Calculated properties

Mn(PO4)F in P21/c; r2SCAN+U; net magnetic moment: 0.43 μB/atom
Sc4PdTe in Pnma; r2SCAN; net magnetic moment: 0.00 μB/atom
Zn2Cr2O7 in Cm; r2SCAN+U; net magnetic moment: 0.18 μB/atom
K2NaVF6 in R-3m; r2SCAN+U; net magnetic moment: 0.20 μB/atom
3R-AgNiO2 in R-3m; r2SCAN+U; net magnetic moment: 0.25 μB/atom
CrMnNi2 in I4/mmm; r2SCAN; net magnetic moment: 0.00 μB/atom
K2NbI2Br4 in C2/m; r2SCAN+rVV10; net magnetic moment: 0.00 μB/atom
Sc2Ru5ZnSi2 in P4/mbm; r2SCAN; net magnetic moment: 0.13 μB/atom
Hf2MnAu in P4/mmm; r2SCAN; net magnetic moment: 0.00 μB/atom
ordered Zr0.75Ti0.25Mn2 in P1; r2SCAN; net magnetic moment: 0.00 μB/atom
Rb4NaMg3F12 in Im-3m; r2SCAN; net magnetic moment: 0.05 μB/atom
Ti3Pt2Ga4 in C2/m; r2SCAN; net magnetic moment: 0.04 μB/atom
ordered FeTe0.75Se0.25 in C2; r2SCAN+rVV10; net magnetic moment: 0.00 μB/atom
TiVO4 in P21/c; r2SCAN+U; net magnetic moment: 0.17 μB/atom
Pu5Ga3 in I4/mcm; r2SCAN; net magnetic moment: 3.49 μB/atom
Cu3GeCl2F6 in C2/m; r2SCAN+U; net magnetic moment: 0.08 μB/atom